Q: What does r2SCAN meta-GGA give for interstitial Cl in Ta2C (space group P-3m1) (another low site, Cl takes a site of C and pushes that atom out, Cl next to 6 Ta and 1 C, host C displaced off the lattice sites, 0.22 Å from the nearest ideal C site) (remark: rough, from a coarse k-mesh)?
A: The trace of the relaxation volume tensor is 12.3 Å^3.

Q: What does optB88-vdW//rev-vdW-DF2 give for the MoSi2(110) surface step CH3C(CH2)CH3(a) → CH3C(CH)CH3(a) + H(a) (tetragonal phase, Mo/Si-terminated) (remark: the same calculation in rev-vdW-DF2 missed its lab check)?
A: The ETS − EIS, with the adsorbed reactant as initial state is 0.59 eV and the apparent activation barrier, referenced to the gas-phase reactant is -0.49 eV.

Task: estimate the r2SCAN meta-GGA result for a complex of an O monovacancy and a C substitutional on O in alpha-quartz silica (spin-polarized, total moment 1 μB at charge state +1 and 2 μB at charge state 0) (remark: the spin is unsure; a lower electronic state was found; such values missed their lab check).
Answer: ΔE_rel at q = +1, initial geometry q = 0 2.07 eV and ΔE_rel at q = 0, initial geometry q = +1 2.78 eV

Q: What does PBEsol on r2SCAN+rVV10 geometries give for an unsupported 6-cation-layer Hf0.5Zr0.5O2 (001) slab cleaved from the monoclinic P21/c phase (Hf and Zr in alternate planes, 2×1 cell, bare, doped with 1 Ge for Hf per 53 Å² cell, dopants in the second cation layer at the face with the lower vacuum level before doping) (remark: the same calculation in r2SCAN+rVV10 missed its lab check)?
A: The Ge segregation energy from the middle of the slab, negative values favourable is -0.070 eV per Ge.

Q: What does HSE06 hybrid DFT give for an Os substitutional on Si in 4H-silicon carbide (space group P6_3mc) (4H polytype, charge -1, spin 1/2, on the hexagonal site of Si, about Cs symmetry, nucleus: Os with 4 C at 2.00 to 2.06 Å, part of the defect and with the most spin) (remark: transition-metal guests' couplings missed their lab check; much of the isotropic part may be the PAW potential's error; the PAW potential made test molecules' isotropic parts too large; the orbital term is left out, and may be large; the isotropic part lacks core polarization; in a test radical the isotropic part was over 25% off the all-electron value)?
A: The smallest-magnitude principal Os-189 HFCC is 92.2 MHz, the intermediate-magnitude principal value of the ¹⁸⁹Os hyperfine tensor is -141 MHz and the ¹⁸⁹Os HFC tensor eigenvalue with the largest absolute value is -168 MHz.

Q: What does G0W0@ωB97X-D3(BJ)//ωB97X-D3(BJ) give for gaseous OsO2F2 (name: difluorodioxoosmium) (remark: not checked against measurements)?
A: The binding energy of occupied level 1 counted down from the HOMO, degenerate levels counted once is 10.7 eV, the binding energy of occupied level 2 counted down from the HOMO, degenerate levels counted once is 13.8 eV, the binding energy of occupied level 3 counted down from the HOMO, degenerate levels counted once is 14.2 eV, the binding energy of occupied level 4 counted down from the HOMO, degenerate levels counted once is 14.8 eV, the binding energy of occupied level 5 counted down from the HOMO, degenerate levels counted once is 14.9 eV and the binding energy of occupied level 6 counted down from the HOMO, degenerate levels counted once is 15.2 eV.

Task: estimate the r2SCAN meta-GGA result for a Rh interstitial in Nb (niobium) (space group Im-3m).
Answer: Bader charge on Rh -1.51 e, Rh magnetic moment 0 Bohr magnetons, trace of the relaxation volume tensor 23.1 Å^3 and d_min(Rh-Nb) 2.32 Å

Task: estimate the ωB97X-D3(BJ) result for the gas-phase oxidative addition Mo(EtCp)2 + CH4 → MoH(EtCp)2(CH3).
Answer: partial charge on the product's molybdenum atom (Hirshfeld scheme) 0.41 e